r2SCAN+rVV10 run on one CO2 molecule on free-standing pristine hexagonal bilayer SiO2, at the transition state for passing through finished: pore widening as mean in-plane displacement of the nearest O atoms away from the guest = 0.05 Å, pore widening as mean in-plane displacement of the nearest Si atoms away from the guest = 0.02 Å